Calculated properties

Mg on the Hf site in 1T-hafnium(IV) sulfide (space group P$\bar{3}$m1) was studied in r²SCAN+rVV10 (remark: this charge state isn't settled), where its distance from the Mg atom to its nearest neighbour, S (charge 0) equals 2.42 Å, its displacement of the Mg atom from the lattice site (charge 0) equals 0.44 Å, its distance from the Mg atom to its nearest neighbour, S (charge -1) equals 2.54 Å, its displacement of the Mg atom from the lattice site (charge -1) equals 0.09 Å, its distance from the Mg atom to its nearest neighbour, S (charge -2) equals 2.58 Å and its displacement of the Mg atom from the lattice site (charge -2) equals 0.01 Å.